| Formula | Space group | Case | Functional | Displacement of surface holmium atoms away from the middle of the slab [angstrom] |
|---|---|---|---|---|
| HoPdGa | Pnma | (001) surface, ending in Ho over Pd | r2SCAN | -0.26 |